Task: estimate the r2SCAN on HSE06 geometries result for S on As's site next to interstitial H in zinc-blende GaAs (space group F-43m) (charge +1, spin 1/2, about C3v symmetry, nucleus: As with 4 Ga at 2.42 to 2.45 Å, 4.57 Å from the atom with the most spin, mean of 3 alike) (remark: this charge is never the stable one).
Answer: quadrupole coupling eQVzz/h of ⁷⁵As 7.31 MHz and net spin on the atom (in its Voronoi cell) 0.041 electrons